Simulation summary

Cs2TaSbO6 (space group P21/m) by r2SCAN meta-GGA → magnetic moment 0.00 μ_B/atom
ThFe3Co2 (space group P6/mmm) by GGA-PBE → magnetic moment 1.55 μ_B/atom
Y2PdPt (space group Fm-3m) by GGA-PBEsol → magnetic moment 0.00 μ_B/atom
Li2BiSBr3 (space group P3m1) by r2SCAN+D4 → magnetic moment 0.00 μ_B/atom
CsK2PdH3 (space group P4/mmm) by r2SCAN meta-GGA → magnetic moment 0.00 μ_B/atom
Bi2O2(TeO3) (space group Cmc21) by r2SCAN+rVV10 → magnetic moment 0.00 μ_B/atom
RhPdBe2 (space group Cmcm) by r2SCAN meta-GGA → magnetic moment 0.00 μ_B/atom
Rb3AuSiF6 (space group P4/mbm) by r2SCAN meta-GGA → magnetic moment 0.00 μ_B/atom
La4Ge4Br (space group I-4m2) by r2SCAN+rVV10 (remark: the magnetic order is undecided) → magnetic moment 0.14 μ_B/atom
RbReO3 (space group Pm-3m) by GGA-PBEsol → magnetic moment 0.00 μ_B/atom
Bi4Se3 (space group R-3m) by GGA-PBEsol → magnetic moment 0.00 μ_B/atom
Ca2PF (space group R-3m) by r2SCAN meta-GGA → magnetic moment 0.00 μ_B/atom
Li2CaSnSe4 (space group I-42m) by r2SCAN meta-GGA → magnetic moment 0.00 μ_B/atom
InAlF4 (space group P4/mmm) by r2SCAN+rVV10 → magnetic moment 0.00 μ_B/atom
SI2 (space group P4_2nm) by r2SCANh → magnetic moment 0.00 μ_B/atom
half-Heusler LiInGe (space group F-43m) by r2SCAN meta-GGA → magnetic moment 0.00 μ_B/atom
Ca3CuH8 (space group P4/mmm) by r2SCAN meta-GGA → magnetic moment 0.00 μ_B/atom
Pr2MgAu4Hg3 (space group R-3m) by r2SCAN meta-GGA (remark: 4f moments left out) → magnetic moment 0.00 μ_B/atom
CaBiO2Cl (space group I4mm) by r2SCAN meta-GGA → magnetic moment 0.00 μ_B/atom
CsAg2VO4 (space group I-42m) by r2SCAN meta-GGA → magnetic moment 0.00 μ_B/atom
LiPt2 (space group Fd-3m) by GGA-PBE → magnetic moment 0.00 μ_B/atom
CaAl2SiO6 (space group P2_1/c) by r2SCAN meta-GGA → magnetic moment 0.00 μ_B/atom
LiCuAs (space group F-43m) by r2SCAN meta-GGA → magnetic moment 0.00 μ_B/atom
NaCaIBr2 (space group P-1) by r2SCAN+rVV10 → magnetic moment 0.00 μ_B/atom